Within DFT (PBEsol), InAl3SbAs3 (No. 156) (+3% biaxial strain in the (10-10) plane, other dimensions held) is found to have a lowest optical phonon at the zone centre (negative if imaginary) of 40.36 cm⁻¹.
ZrAuIn (No. 216) (-2.25% biaxial strain in the (111) plane) was studied in r2SCAN meta-GGA, where its lattice constant a equals 6.412 Å, its density equals 10.17 g/cm³, its mean distance to the nearest neighbour equals 2.761 Å, its shortest distance from In to its first shell of neighbours equals 2.762 Å, its longest distance from In to its first shell of neighbours equals 2.820 Å and its strain normal to the (111) plane equals 1.741 %.
Within DFT (PBEsol), MgCd3S2Se2 (No. 160) is found to have a bulk modulus of 55 GPa.
Within HSE12s, Mg3BiI3 (No. 6) is found to have a calculated smallest direct gap of 1.639 eV and a hole mass (harmonic mean over directions) of 0.343 m_e.
Within DFT (PBEsol), Ba2ScO4 (No. 139) is found to have a lowest optical phonon at the zone centre (negative if imaginary) of 83.41 cm⁻¹.
Within B3PW91, Cs2CaCl2I2 (I4/mmm) is found to have a calculated band gap of 5.82 eV.
Within r2SCAN meta-GGA, Bi2OSe2 (Cmc21) is found to have a formation energy of -0.68 eV/atom.
Within r2SCAN meta-GGA, InAlO3 (No. 160) is found to have a lowest optical phonon at the zone centre (negative if imaginary) of 188.6 cm⁻¹, a mean lattice thermal conductivity at 300 K of 30.30 W/(m K), a lattice thermal conductivity across the c axis at 300 K of 32.61 W/(m K), a lattice thermal conductivity along the c axis at 300 K of 25.68 W/(m K) and a mean lattice thermal conductivity at 300 K with a single isotope of each element of 30.36 W/(m K).
PdNiGe (No. 129) was studied in r2SCAN meta-GGA, where its resistivity from phonons at 300 K (in the basal plane) equals 11.44 μΩ cm, its resistivity from phonons at 300 K (along c) equals 12.27 μΩ cm, its electron-phonon coupling constant λ equals 0.122 and its electrons' mean free path at 300 K equals 25.19 nm.
Within DFT (PBEsol), Cr6AlGe (Pm-3) (remark: without LO-TO splitting) is found to have a highest zone-center phonon frequency of 424 cm-1.
Within HSE06 hybrid DFT, YPt3P (No. 99) is found to have a lowest optical phonon at the zone centre (negative if imaginary) of 76.48 cm⁻¹.
In2ZnGeN4 (No. 6) (on the lattice of In2ZnSnN4) was studied in DFT (PBEsol), where its calculated band gap equals 0.00 eV.